- amorphous multicomponent oxide with In, Ga and Zn cations in a mole ratio of 1:1:2, O atom (bonded to 1 In, 1 Ga and 2 Zn; 3.22 Å from the defect) at an O vacancy holding two H (charge +2; as one H on metal and a hydroxyl; the missing O was bonded to 2 In and 2 Zn; nearest metals Zn at 1.8 Å, In at 2.1 Å, In at 2.4 Å, Zn at 3.0 Å and Ga at 3.4 Å): DFT (r2SCAN) (remark: such values missed their lab check; a learned potential made the glass) nuclear quadrupole coupling constant C_Q of ¹⁷O 3.00 MHz, η (EFG) 0.23
- the Σ17 (530)[001] symmetric tilt grain boundary in fcc Ir: DFT (r2SCAN) smallest distance between two Ir atoms 2.45 Å
- corundum (aluminium oxide), Au at an interstitial site ($\mathrm{Au_{i}}$), net spin 0 μB at charge +1 and 1 μB at charge 0, in a metastable form at charge 0: HISS (remark: one charge is never the lowest (negative U); it has rearranged away from the named sites; from an extrapolated curve; such barriers missed their lab check, and real ones can be far lower) classical electron-capture energy barrier from the crossing of the configuration-coordinate curves, initial charge +1 0.01 eV, Marcus-theory energy barrier to electron capture, initial charge +1 0.05 eV
- HfCp(NMe2)3 adsorbed on amorphous Si3N4 with 4.3 NH2 and 4.3 NH per nm², coverage 0.86 per nm², intact: r2SCAN+rVV10 (remark: one small patch, and a learned potential made the glass; the surface is metastable, as it has a lower form) shortest adsorbate-surface Hf(ads)···H(surf) contact (non-bonded) 3.24 Å, largest change in Hf–C bond distance upon adsorption -0.040 Å, largest change in Hf–N bond distance upon adsorption 0.022 Å, largest change in C–N bond distance upon adsorption -0.012 Å
- amorphous multicomponent oxide with In, Ga and Zn cations in a mole ratio of 2:1:3, O atom (bonded to 1 In and 3 Zn at 1.87 to 2.31 Å), defect-free, quenched sample 1: HSE06 on r2SCAN geometries (remark: such values missed their lab check; a learned potential made the glass) nuclear quadrupole coupling constant C_Q of ¹⁷O 2.30 MHz
- amorphous InGaZnO$_4$, O atom (bonded to 2 In and 2 Zn; 3.55 Å from the defect) at interstitial H (charge -1; as a hydroxyl; nearest metals Ga at 2.2 Å, Ga at 2.5 Å, Ga at 2.7 Å, Zn at 2.8 Å and In at 3.0 Å): LAK on r2SCAN geometries (remark: such values missed their lab check; a learned potential made the glass; metals trap two of the electrons, and in HSE06 such forms are almost never as stable as charge +1; includes a lasting rearrangement of the glass) nuclear quadrupole coupling constant C_Q of ¹⁷O 1.48 MHz
- zinc-blende indium monophosphide, substitutional O impurity at the P site ($\mathrm{O_{P}}$), charge 0, spin 1/2, about Td symmetry, nucleus: In with 4 P at 2.56 to 2.58 Å, 6.38 Å from the atom with the most spin, mean of 12 alike: DD-PBE0 on HSE06 geometries (remark: the isotropic part lacks core polarization) isotropic part of the ¹¹⁵In hyperfine interaction 80.5 MHz, anisotropic ¹¹⁵In hyperfine interaction constant b (A∥ = a + 2b) 2.76 MHz
- C-type yttrium(III) oxide, substitutional Ru impurity at the Y site ($\mathrm{Ru_{Y}}$), on the 8a site with 6 O neighbours at a mean 2.28 Å: DD-RSH-CAM ZPL position for hole capture by a center of charge 0 3.75 eV, Franck–Condon relaxation energy on hole trapping by the 0 charge state 1.09 eV, ⟨ħω⟩ (h⁺ capture, initial q = 0) 66 meV, HR factor S, lower limit (h⁺ capture, charge state 0) 16.4, ΔE$_b$ (classical, nonradiative hole capture, q = 0) 1.63 eV, peak photon energy emitted if hole capture by the 0 charge state is radiative 2.66 eV
- wurtzite zinc monoxide [P6$_3$mc, no. 186], substitutional As impurity at the O site ($\mathrm{As_{O}}$), charge +1, spin 1, about C1 symmetry, nucleus: As with 4 Zn at 2.35 to 2.47 Å, part of the defect and with the most spin: PBEsol on HSE06 geometries arsenic-75 quadrupolar coupling constant C$_Q$ -238 MHz, ∫(ρ↑ − ρ↓) dV over the atom's Voronoi cell 0.925 electrons
- zircon (ZrSiO$_4$), Si vacancy ($\mathrm{V_{Si}}$), charge -1, spin 1/2, about C1 symmetry, nucleus: O with 1 O at 1.31 Å and 2 Zr at 2.20 to 2.32 Å, 1.31 Å from the atom with the most spin: r2SCAN on HSE06 geometries (remark: the state is in doubt; in a test radical the isotropic part was over 25% off the all-electron value) Fermi contact hyperfine coupling a$_{iso}$ of ¹⁷O -40.5 MHz, ¹⁷O anisotropic HFCC A$_{aniso}$ (A∥ = A$_{iso}$ + 2A_aniso) -49.7 MHz
- wolfram [Pm-3n, no. 223], $\mathrm{O_{i}}$ migration, under 1 bar each of H2O and H2, as if the solution stayed dilute and no compound formed: r2SCAN + harmonic transition-state theory (remark: this method missed its lab check on diffusivities) base-10 logarithm of the permeability in atoms per meter per second at 100 °C -22.6, base-10 logarithm of the permeability in atoms per meter per second at 400 °C -3.6, base-10 logarithm of the permeability in atoms per meter per second at 800 °C 5.3
- an O vacancy with added 2 F near the interface of amorphous Al2O3 on amorphous InGaZn4O7, 5.2 Å into the amorphous Al2O3 from interface 1: hybrid DFT (HSE06) (remark: one site in one model; a nearby site is lower; a lower state of another sort isn't counted; includes a wider rearrangement of the stack; a lower structure may be missing; not checked against measurements) interstitial-F binding energy (positive if bound) relative to 2 separate F_i 3.7 Å into amorphous Al$_2$O$_3$, Fermi energy at the a-InGaZn$_4$O$_7$ VBM 0.69 eV, dissociation energy into 2 separate interstitial F atoms 3.7 Å into amorphous Al$_2$O$_3$ (positive if bound), Fermi level at midgap in amorphous InGaZn$_4$O$_7$ 1.83 eV, binding energy, positive = bound, referenced to 2 separate F interstitial atoms 3.7 Å into the amorphous Al$_2$O$_3$, at E$_F$ = E$_C$(a-InGaZn$_4$O$_7$) 1.83 eV
- TiN(111) with a full NH adlayer extending the nitrogen sublattice, C atom (in C3H9Si; bonded to 3 H and Si; one of 3 alike) of the adsorbed product of the step N-H* + SiMe3(NMe2) → N-SiMe3* + HNMe2, coverage 1.08 per nm²: PBEsol ΔSCF on r2SCAN+rVV10 geometries (remark: its lab check passed, but had no case like this; an idealized termination; the product may have lower forms; the hole is probably overscreened in this small cell) C 1s core-level binding energy relative to E$_F$ (calibrated against one experimental peak) 284.98 eV
- bare Si(100), with buckled dimers (p(2×2)) versus amorphous HfO2 with 6.7 OH per nm², initial uptake of GeH4 with no inhibitor, precursor at 10 Pa: transition-state theory on HSE06-D3(BJ)//r2SCAN+rVV10 (no better than guessing on published processes) (remark: r2SCAN+rVV10 missed its lab check on sticking probabilities; first steps on ideal surfaces, not a film's selectivity; one patch of a glass that a learned potential made; the limits are for a further step that takes 1 s or no time; this approach missed its lab check on selectivity; uptake on bare Si may be too low) lower bound of the common logarithm of the bare Si to HfO$_2$ uptake-rate ratio at T = 400 °C 5.7, lower bound of the common logarithm of the bare Si to HfO$_2$ uptake-rate ratio at T = 500 °C 5.1, lower bound of the common logarithm of the bare Si to HfO$_2$ uptake-rate ratio at T = 600 °C 4.3, upper bound of log₁₀ of the uptake rate on bare silicon relative to HfO$_2$ at 400 °C 10.7, upper bound of log₁₀ of the uptake rate on bare silicon relative to HfO$_2$ at 500 °C 9.4, upper bound of log₁₀ of the uptake rate on bare silicon relative to HfO$_2$ at 600 °C 8.1
- the product complex of the gas-phase reaction Hf(CH3O)(MeCp)2(CH3) + Si(NH2)4 → Hf(NHSi(NH2)3)(CH3O)(MeCp)(CH3) + MeCpH, singlet; second reactant: a molecular model of an amino group; surface modeled: silicon nitride; MeCpH: 1-methylcyclopentadiene: ωB97M-V//ωB97X-D3(BJ) (remark: not checked against measurements) enthalpy relative to the separated reactants at 298 K 6.6 kJ/mol
- perovskite phase of BaZrO$_3$, (111) film at +2% biaxial strain, space group R-3c, pseudocubic axes a ≤ b ≤ c, single domain at 0 K and fixed strain: DFT-LDA (remark: not checked against measurements) smallest principal static dielectric constant ε$_s$,min 54.6, intermediate principal component of the diagonalized static dielectric tensor 58.4, ε$_{static}$ (largest eigenvalue) 58.7